Computed values

With HSE06, we obtain for the V4NiGa (010) surface (Cmmm) (film 12.4 angstroms in thickness) a work function of 4.99 eV.

Calculations on the neutral Br(i) defect in Sr2H2BrI (P4mm) (24-atom supercell) with mTASK (remark: doubtful) yield a calculated maximum gap around the Fermi energy of 2.870 eV.

Calculations on the neutral Ag(Zn) defect (site 2 of 4) in AgZn7Ga4 (P-3m1) (48-atom supercell) with r²SCAN yield an electronic DOS in a window of about ±0.4 eV centered on the Fermi energy of 0.304 states/eV per atom.

With r²SCAN, we obtain for BaLaNO (Pmc21) (remark: doubtful: it relaxed to a cell whose proportions differ from the given one's by over 8%) an enthalpy of formation of -2.06 eV/atom.

With SOGGA, we obtain for the Ca2Zn3Al (010) surface (Cm) (film 4.5 angstroms in thickness) a calculated band gap of 0.00 eV.

With vdW-DF, we obtain for a neutral Cu vacancy (9-fold site) in Sr5Cu3 (Fmmm) (32-atom cell) an electronic DOS in a window of about ±0.4 eV centered on the Fermi energy of 0.734 states/eV per atom.

Calculations on a (010) slab of Bi2O3 (bismuth sesquioxide) (Pbcn) (film 10.4 angstroms in thickness) with HISS yield a calculated band gap of 3.92 eV. Experimentally, Bi2O3 (phase not stated) has a band gap of 2.8 eV (n-type electrode).

Calculations on the Sr2PtZn (100) surface (P21/m) (film 11.5 angstroms in thickness) with vdW-DF2 (remark: doubtful: it includes the strain energy of another functional's geometry) yield a surface formation energy of 0.43 J/m2.

Calculations on Gd2B3C2 (Cmmm) with PBEsol+SOC yield an electronic DOS in a window of about ±0.2 eV centered on the Fermi energy of 0.327 states/eV per atom, a maximum spin magnetic moment on a single atom of 6.758 μB and a magnitude of the largest atomic orbital magnetic moment of 0.024 μB.

With r²SCAN, we obtain for the Ag2Cu (001) surface (Fmmm) (film 16.4 angstroms in thickness) a work function of 4.20 eV.

Calculations on the Se(C) defect (site 1 of 2) in TaNb2CN2 (P3m1) (1 in every 8 substituted) with SevenNet-l3i5 (machine-learned potential) yield a substitutional energy of 2.27 eV.

Calculations on Ni substituting for Si in FeSi-type RuSi (P213) (1 in 16) with PBEsol+SOC (remark: doubtful: the moment doesn't fit the electron count, so bands are partly filled on this k-mesh) yield a net spin magnetic moment per cell of 0.570 μB, a maximum spin magnetic moment on a single atom of 0.215 μB and a magnitude of the largest atomic orbital magnetic moment of 0.012 μB.

With BEEF-vdW, we obtain for the Pb(V) defect in L12 VCo3 (1 in every 8 substituted) an electronic DOS in a window of about ±0.4 eV centered on the Fermi energy of 1.207 states/eV per atom.

Calculations on a (11-20) slab of BaPdP (thickness ≈ 8 Å, indices referred to the ordered cell, La substituted for the outermost Ba) with HSE06 yield a calculated band gap of 0.00 eV.

Calculations on the GaAl2PSb2 (010) surface (Cm) (film 6.3 angstroms in thickness) with PBEsol yield a conduction band minimum below the vacuum level of 5.04 eV.

With PBEsol, we obtain for the neutral N(i) defect in Mn2Co3Ni3 (P4mm) (32-atom supercell) an electronic DOS in a window of about ±0.4 eV centered on the Fermi energy of 1.309 states/eV per atom, an electron spin polarization in an energy window around E_F of 28.50 %, a net spin magnetic moment per cell of 30.1 μB and a maximum spin magnetic moment on a single atom of 2.556 μB.